{"compound": "Na3NpV2Se6", "space_group": "#12", "method": "DFT-r2SCAN", "magnitude of the Np spin magnetic moment with spin-orbit coupling [μB]": 3.06, "magnitude of the V spin magnetic moment with spin-orbit coupling [μB]": 2.19, "total spin magnetization with SOC [μB per formula unit]": 7.88}
{"compound": "AcFePoO6", "space_group": "P-31c", "method": "r²SCAN+U", "effective mass of electrons in the (001) plane [m_0]": 0.70, "electron effective mass m_e* along the c direction [m_0]": 1.4}